With DFT (r2SCAN), we obtain for LiAcIr2Ga2 in P-3m1 an Ac 6d partial density of states at the Fermi level per eV per Ac atom of 0.31, an Ac 5f partial density of states at the Fermi level per eV per Ac atom of 0.098, an Ir 5d partial density of states at the Fermi level per eV per Ir atom of 0.31, a Ga 4s partial density of states at the Fermi level per eV per Ga atom of 0.039 and a Ga 4p partial density of states at the Fermi level per eV per Ga atom of 0.32. Calculations on CaBiFe₂O₆ in I4mm with r2SCAN+U yield a Ca 3d partial density of states at the Fermi level per eV per Ca atom of 0.001, a Bi 6s partial density of states at the Fermi level per eV per Bi atom of 0.001, a Bi 6p partial density of states at the Fermi level per eV per Bi atom of 0.003, a Fe 3d partial density of states at the Fermi level per eV per Fe atom of 0.088 and an O 2p partial density of states at the Fermi level per eV per O atom of 0.089.